DFT results

hybrid DFT (HSE06) predicts that palladium incorporated on the hafnium sublattice in monoclinic hafnium dioxide (overall spin moment 1 μB when the defect charge is -3, 0 μB when it is -4) (remark: it has rearranged away from the named sites; a lower electronic state was found; one vibration describes it poorly; the host also self-traps holes; such values missed their lab check) has an emission FWHM at 0 K for hole capture in charge state -4 of 0.40 eV.